With PET-OMat-S (machine-learned potential), we obtain for tetragonal Fe4Co [I4/mmm] an energy of formation of -0.03 eV/atom. With PBEsol, we obtain for CaF2-type PtGa2 an energy of formation of -0.55 eV/atom. Calculations on trigonal CdBe3S4 [P3m1] with PBE yield an energy of formation of -0.85 eV/atom. Calculations on a 2D form of MoReSe4 with PBEsol yield an energy of formation of -0.42 eV/atom. With PBEsol, we obtain for rhombohedral Zr3Si3N8 [R-3m] (remark: doubtful: it includes the strain energy of another functional's geometry) an energy of formation of -1.08 eV/atom. With PET-MAD-S 1.6 (machine-learned potential), we obtain for hexagonal Ag2BiSn [P-6m2] an energy of formation of 0.20 eV/atom. With PBEsol, we obtain for trigonal Nb3CP2 [P-3m1] an energy of formation of -0.69 eV/atom. Calculations on rhombohedral Sr3Mn2O8 [R-3m] with PBEsol yield an energy of formation of -2.39 eV/atom. With rev-vdW-DF2, we obtain for trigonal PtMo3Se5Te3 [P3m1] an energy of formation of -0.36 eV/atom. With PBE, we obtain for A15 V3Al (spin-polarized, FM) an energy of formation of -0.14 eV/atom. Calculations on rhombohedral Li8VO6 [R-3] with PBE yield an energy of formation of -2.01 eV/atom. With PBE+D3(BJ), we obtain for hexagonal AlBP2 [P-6m2] an energy of formation of 0.54 eV/atom. With r²SCAN+rVV10, we obtain for Pd6GeSi2 [P-62m] (remark: doubtful: it includes the strain energy of another functional's geometry) an energy of formation of -0.62 eV/atom. Calculations on Ba3GeO5 [I4/mcm] with PBE yield an energy of formation of -2.47 eV/atom. With PBEsol, we obtain for orthorhombic Na2PdAs2 [Cmcm] an energy of formation of -0.41 eV/atom. Calculations on rhombohedral MgTc4O8 [R-3m] with MS2 (remark: doubtful: it includes the strain energy of another functional's geometry) yield an energy of formation of -1.58 eV/atom. Calculations on orthorhombic CuInF4 [Cmmm] with SevenNet-l3i5 (machine-learned potential) yield an energy of formation of -1.99 eV/atom. With PBE, we obtain for Na3YCl6 [Fm-3m] (remark: doubtful: it includes the strain energy of another functional's geometry) an energy of formation of -1.90 eV/atom. Calculations on cubic RbGeI3 with PBEsol yield an energy of formation of -0.96 eV/atom. With PBEsol, we obtain for rhombohedral Li2NbAsO6 [R3] an energy of formation of -2.08 eV/atom. Calculations on monoclinic Zr2TaCo3 [Cm] with PBEsol yield an energy of formation of -0.16 eV/atom. Calculations on monoclinic InGa3Al2Sb6 [Cm] with r2SCAN yield an energy of formation of -0.22 eV/atom. Calculations on scheelite-type NaO4I [I41/a] with PBE yield an energy of formation of -0.48 eV/atom. Experimentally, it has a formation enthalpy of -429.3 kJ/mol (298.15 K). With PBE, we obtain for monoclinic CdGaS2Cl [P2/m] an energy of formation of -0.53 eV/atom.